First-principles data

DFT (LDA) run on ZnHg3SeTe3 (R3m) finished: formation energy = -0.22 eV per atom
HSE06+D3(BJ) run on HfTiSe2Te2 (P-3m1) finished: cell volume per atom = 23.7 Å³ per atom
hybrid DFT (HSE06) run on Ni4CdSb (C2/m) (remark: doubtful; without LO-TO splitting) finished: ω_max(Γ) = 226 cm-1
DFT (r2SCAN) run on SnSi5C6 (P3m1), -1.6% biaxial strain in the (0001) plane finished: strain along the (0001) plane normal = 0.342 %
PBEsol+SOC run on ScIr2Ga (Fm-3m) finished: calculated electronic band gap = 0.00 eV
TM run on Zr2AuAg (P4mm) finished: cell volume per atom = 19.6 Å³ per atom
DFT (PBEsol) run on ordered Cs1.5Rb0.5CuAs0.5P0.5 (Pm) finished: speed of sound (longitudinal, polycrystalline) = 2.474 km/s, shear sound speed (polycrystalline) = 1.219 km/s, θ_D from the mean sound velocity = 129.0 K
rVV10 run on SnZnSe2 (P63mc) finished: lowest optical phonon frequency at Γ (imaginary shown as negative) = 20.71 cm-1
DFT (PBEsol) run on Mg2Ge2PN3 (C2) (remark: doubtful) finished: hole effective mass (harmonic mean over directions) = 0.962 mₑ
DFT (r2SCAN) run on V2AlZn2 (P1) finished: D(E) averaged from about 0.4 eV below to about 0.4 eV above E_F = 0.659 states/eV per atom, Γ-point frequency of the computational cell's topmost phonon branch = 348.3 cm-1
DFT (PBEsol) run on ordered ZnS0.8Se0.2 (Imm2) finished: cell volume per atom = 19.8 Å³ per atom
hybrid DFT (HSE06) run on Y2InC (R-3m) (remark: doubtful: it includes the strain energy of another functional's geometry) finished: formation energy = -0.54 eV per atom
r²SCAN+D3(BJ) run on VPt2S6 (C2/m) finished: mean distance between the vanadium site and the 6 closest atoms = 2.393 Å
hybrid DFT (HSE06) run on hafnium nickel tin (HfNiSn) (P6_3/mmc) finished: calculated electronic band gap = 0.00 eV; vs measured: HfNiSn (half-Heusler, F-43m): band gap 0.22 eV (approximate, undoped)
AM05 run on ordered Cd0.5Hg0.5C2N2SeS (C2) (remark: doubtful: it includes the strain energy of another functional's geometry) finished: formation energy referenced to the I-4 phases of CdHgC4N4Se4 and CdHgC4N4S4 = -0.088 meV per atom
rVV10 run on CuHSe (P-1) finished: cell volume per atom = 17.6 Å³ per atom